At the r2SCAN molecular dynamics level, the recoil ejection of SiH from the surface of Si(111), with one H on each top Si atom, then modified (added H: 1.7 per nm²) (kick along the outward normal to the group SiH as a whole, which has 3 Si-Si bonds to the surface and whose Si lies 1.50 Å below the highest atom, 1.15 nm² cell at 0 K, one trajectory after a recoil of 9.896 eV) shows a largest displacement in the slab (as the SiH comes clear) of 0.64 Å.
At the DFT-r2SCAN level, fcc copper (DFT-r2SCAN optimised crystal structure) shows a product ρλ of resistivity and mean free path (constant mean free path) of 6.57 ×10⁻¹⁶ Ω m².
At the ωB97M-V without VV10//ωB97X-D3(BJ) level, gaseous Te(SiMe3) (name: (trimethylsilyl)tellurium) (remark: not checked against measurements) shows a mean static electronic polarizability of 16.1 Å³.
According to DD-r2SCAN, a N atom occupying an O lattice site (N_O) in baddeleyite-type hafnium oxide (3-coordinate O site, mean O–Hf bond length 2.08 Å, spin-only moments 1 μB (charge +2) and 0 μB (charge +1), charge +2 in a higher-lying local minimum) (remark: one charge is never the lowest (negative U); such barriers missed their lab check, and real ones can be far lower) has a classical capture barrier from the configuration-coordinate curves (electron capture at charge +2) of 2.08 eV and a Marcus capture barrier (electron capture at charge +2) of 1.73 eV.
At the r2SCAN with HSE06 band edges level, interstitial Mn in 4H-SiC (P63mc) (remark: a lower state may be missing; less sure for a partly filled d or f shell; the host's gap may be too narrow) shows a transition level above valence band (+2/+1) of 0.98 eV and a transition level below conduction band (+2/+1) of 2.15 eV.
At the DFT-r2SCAN level, a Ga atom (with a share of the trapped electrons; neighbours O at 1.87, 1.87 and 1.88 Å; nearest metal In at 2.60 Å; 3.42 Å from the defect) at interstitial H (charge -1; as a hydroxyl; nearest metals Zn at 2.3 Å, In at 2.6 Å, Zn at 2.9 Å, In at 2.9 Å and Ga at 2.9 Å) in amorphous InGaZnO4 of low density (5.53 g/cm³) (remark: a learned potential made the glass; metals trap two of the electrons, and in HSE06 such forms are almost never as stable as charge +1) shows a gain of s electrons in the atom's sphere (relative to the same atom without the defect) of 0.08.
According to HSE06 on r2SCAN geometries, a Zn atom (bonded to 4 O; 3.97 Å from the defect) at interstitial H (charge -1; as H on metal; nearest metals Zn at 1.6 Å, Zn at 1.7 Å, Ga at 2.3 Å, Zn at 2.8 Å and In at 3.1 Å) in amorphous InGaZnO_x (In/Ga/Zn molar ratio 1/3/6) (remark: such values missed their lab check; a learned potential made the glass; usually not the lowest form at this charge) has a quadrupole coupling C_Q of ⁶⁷Zn of -27.4 MHz.
According to r2SCAN+rVV10, zinc blende GaN with Zn on 25% of the cation sites and Zr on 25% of the cation sites (stress-free, one quasi-random Ga24Zn12Zr12N48 cell) (remark: not checked against measurements) has a lattice constant a of 4.635 Å.
At the HSE06-D3(BJ)//r2SCAN+rVV10 level, the etch step HCl(g) → Cl (on 1 Ga) + H (on 1 As) (HCl splitting its H-Cl bond, starting over Ga and As) on bare (110) surface of GaAs (simulation box with 1.35 nm² in-plane area) (remark: not checked against measurements; a barrierless path may exist; a lower path may exist) shows an activation barrier (from the adsorbed state) of 0.45 eV, a transition-state energy (relative to the separated reactants) of 0.08 eV, a reverse barrier of 1.42 eV and an overall barrier (largest rise from any state to a later one) of 0.45 eV.
According to RPBE + transition-state theory with r2SCAN vibrations, Al3Y (P63/mmc, no. 194) (0.2 at.% Al-rich) (remark: the same calculation in r2SCAN missed its lab check on diffusion in compounds; a lower path may exist) has a Arrhenius activation energy at 300 °C of the net-transport (not tracer) diffusivity of Y (in the basal plane) of 3.30 eV, a log10 of the net-transport (not tracer) diffusivity of Y in cm²/s at 100 °C (in the basal plane) of -47.1, a log10 of the net-transport (not tracer) diffusivity of Y in cm²/s at 300 °C (in the basal plane) of -31.5 and a log10 of the net-transport (not tracer) diffusivity of Y in cm²/s at 400 °C (in the basal plane) of -27.2.
At the r2SCAN-D4//rev-vdW-DF2 level, solid Ni(C6H14PSe2)2 (C6H14PSe2 has SMILES CC(C)P(=[Se])([Se-])C(C)C) (molecular solid, space group: P21/c, formula units per primitive cell: 2) (remark: the same calculation in rev-vdW-DF2 missed its lab check on differences between like compounds) shows a static sublimation energy (no vibrations) of 154.6 kJ/mol, a sublimation enthalpy at 298 K of 151.6 kJ/mol and a D4 dispersion part of the static sublimation energy of 94.7 kJ/mol.
According to RPBE + dilute-defect thermodynamics, Si on the W site (Si_W) in W5Si3 (pentatungsten trisilicide) (I4/mcm, no. 140) (4-fold Wyckoff position with -42m site symmetry) (remark: not checked against measurements) has an effective (Arrhenius) formation energy at 300 °C (stoichiometric crystal) of 1.56 eV, an effective (Arrhenius) formation energy at 300 °C (0.2 at.% excess Si) of 0.61 eV and an effective (Arrhenius) formation energy at 300 °C (0.2 at.% excess W) of 1.92 eV.